low-cristobalite SiO₂ (101) facet terminated by single silanols at 4.9/nm², surface O atom (bonded to H and Si, and to Ga of the adsorbate; donating an H bond to O; 0.1 Å below the adsorbate-free surface's top heavy atom) beside the adsorbed product of the step O-Ga(NMe2)2* + H → O-Ga(NMe2)(NMeCH2)* + H2 (earlier: Ga(NMe2)3 monomer binds at O-H and loses NMe2 as HNMe2), adsorbed at a surface density of 0.61 × 10¹⁴ per cm² by HSE06 ΔSCF on r²SCAN+rVV10 geometries (remark: its lab check passed, but had no case like this; the product may have lower forms) -> EB(O 1s) (adsorbate-free surface E_vac = 0, calibrated to one experimental line) 539.64 eV, ΔEB(O 1s) relative to the substrate line 1.69 eV
OH-terminated amorphous HfO₂ (6.7 OH nm⁻²), surface O atom (bonded to 2 Hf, and to Si of the adsorbate; 1.3 Å below the adsorbate-free surface's top heavy atom) beside intact adsorbed SiMeCl3, adsorbed at a surface density of 0.84 × 10¹⁴ per cm² by PBEsol ΔSCF on r²SCAN+rVV10 geometries (remark: its lab check passed, but had no case like this; one small patch, and a learned potential made the glass; at best metastable, as a reacted form is lower; a bond of the surface opens) -> EB(O 1s) (adsorbate-free surface E_vac = 0, calibrated to one experimental line) 535.91 eV, ΔEB(O 1s) relative to the substrate line 1.40 eV
hydroxyl-covered monoclinic ZrO₂(1̄11) with a bridging OH density of 4.5 × 10¹⁴ cm⁻², surface O atom (bonded to H and Zr; accepting an H bond from O; 0.4 Å above the adsorbate-free surface's top heavy atom) beside reacted dicobalt hexacarbonyl tert-butylacetylene (rearranged), adsorbed at a surface density of 0.75 × 10¹⁴ per cm² by PBEsol ΔSCF on r²SCAN+rVV10 geometries (remark: its lab check passed, but had no case like this; other products may be lower) -> EB(O 1s) (adsorbate-free surface E_vac = 0, calibrated to one experimental line) 535.29 eV, ΔEB(O 1s) relative to the substrate line 0.46 eV
ZnO(0001) (wurtzite, hydroxylated, 5.6 bridging OH/nm²), surface O atom (bonded to 2 Zn, and to Zn of the adsorbate; 0.3 Å above the adsorbate-free surface's top heavy atom) beside the adsorbed product of the step O-ZnEt* + OH → O-Zn(OH)* + Et (earlier: ZnEt2 binds at O-H and loses Et as C2H6), adsorbed at a surface density of 0.92 × 10¹⁴ per cm² by PBEsol ΔSCF on r²SCAN+rVV10 geometries (remark: its lab check passed, but had no case like this; the slab has an unscreened polarization field; the slab's own field lowers the top's lines by roughly 0.2 eV against the substrate's; the product may have lower forms) -> EB(O 1s) (adsorbate-free surface E_vac = 0, calibrated to one experimental line) 532.56 eV, ΔEB(O 1s) relative to the substrate line -0.97 eV